## C3 La5 Se3 Y1 (Cm)
PET-OMat-S (machine-learned potential) results
remark: doubtful: the cell and its end members may not have kept one structure
energy of mixing from Y2CSe and La2CSe in the R-3m structure: 11.62 meV/atom